Computed values

Calculations on a (100)-oriented surface of monoclinic GaAg$_2$Sr$_2$ (C2/c) (10.0 Å thick layer) with PBEsol yield a surface energy σ of 0.62 J m⁻².
Calculations on a (100)-oriented surface of tetragonal In$_3$ZnBa (I4mm) (9.4 Å thick layer) with r²SCAN+rVV10 yield a surface energy σ of 0.86 J m⁻².
With SevenNet-0 (machine-learned potential), we obtain for a (001)-oriented surface of monoclinic SnLa$_2$BaO$_6$ (P2$_1$/c) (4.4 Å thick layer) a surface energy σ of 1.12 J m⁻².
Calculations on a (11$\bar{2}$0)-oriented surface of hexagonal YH$_2$Cl (P6/mmm) (7.6 Å thick layer) with r2SCAN yield a surface energy σ of 0.54 J m⁻².
Calculations on a (100)-oriented surface of tetragonal PtFr$_2$H$_2$ (I4/mmm) (4.4 Å thick layer) with HISS (remark: doubtful: it includes the strain energy of another functional's geometry) yield a surface energy σ of 0.26 J m⁻².
Calculations on a (10$\bar{1}$1)-oriented surface of rhombohedral Ni$_7$W$_6$ (R$\bar{3}$m) (4.0 Å thick layer) with PBEsol yield a surface energy σ of 3.30 J m⁻².
Calculations on a (110)-oriented surface of L10 RhV (21.0 Å thick layer) with BEEF-vdW (remark: doubtful: it includes the strain energy of another functional's geometry) yield a surface energy σ of 2.52 J m⁻².
With PBEsol, we obtain for a (10$\bar{1}$0)-oriented surface of trigonal SnInPt$_4$Ba$_2$ (P$\bar{3}$m1) (4.0 Å thick layer) a surface energy σ of 1.09 J m⁻².